HfSi (F-43m) / WC (remark: doubtful: it includes the strain energy of another functional's geometry) / energy relative to the Pnma phase: 1459 meV/atom